First-principles data

When BaPd₅ in F4̄3m is calculated with WC, the density of states within about 0.2 eV of the Fermi level is 0.762 states/eV per atom.
We ran GGA-PBEsol on Lu3CuSiSe7 in P63 and found that its formation energy is -1.2 eV per atom.
We ran PBEsol+D3(BJ) on Sr2SeI2 in R-3m (on the lattice of Sr2TeI2) and found that its bulk modulus is 12 GPa.
When Mn₃Fe₃Pt₂Ni₂ in P4mm (at a pressure of 3 GPa) is calculated with HSE, the calculated band gap is 0.0 eV.